Computed values

compound & system & theory & remark & result \\
\hline
hydroxylated α-cristobalite SiO$_2$(101) (single silanols, 4.9 OH/nm²) & C atom (in C6H19GaN3; bonded to 3 H and N; C-N 1.48 Å; one of 2 alike) of reacted Ga(NMe2)3 (turned into C6H19GaN3 (with H from the slab, on O)), coverage 0.61 per nm² & HSE06 ΔSCF on r2SCAN+rVV10 geometries & not checked against measurements; other products may be lower & core-level C 1s binding-energy shift (relative to C bonded to 3 H and N in gaseous Ga(NMe2)3) 0.88 eV \\
bare m-HfO$_2$(-111) surface & C atom (bonded to 3 H and In; C-In 2.18 Å) of intact adsorbed InMe3, coverage 0.76 per nm² & r2SCAN ΔSCF on r2SCAN+rVV10 geometries & not checked against measurements & C 1s CLS (ref.: C bonded to 3 H and In in InMe3 gas) -0.61 eV; initial-state part of the C 1s shift (relative to C bonded to 3 H and In in gaseous InMe3) 0.60 eV; final-state (screening) part of the C 1s shift (relative to C bonded to 3 H and In in gaseous InMe3) -1.21 eV \\
clean Ru(0001) surface & C atom (in C9H10O3Ru; bonded to 2 H and C, and to 3 Ru of the surface) of reacted tricarbonyl(2,3-dimethylbutadiene)ruthenium (split into C8H10O2Ru (on Ru) and CO (on Ru)), coverage 0.99 per nm² & r2SCAN ΔSCF on r2SCAN+rVV10 geometries & not checked against measurements; other products may be lower & core-level C 1s binding-energy shift (relative to C bonded to 2 H, C and Ru in gaseous Ru(dmbd)(CO)3, after adding the adsorbate-free surface's work function) -0.11 eV; initial-state part of the C 1s shift (relative to C bonded to 2 H, C and Ru in gaseous Ru(dmbd)(CO)3, after adding the adsorbate-free surface's work function) 2.32 eV; final-state (screening) part of the C 1s shift (relative to C bonded to 2 H, C and Ru in gaseous Ru(dmbd)(CO)3, after adding the adsorbate-free surface's work function) -2.43 eV \\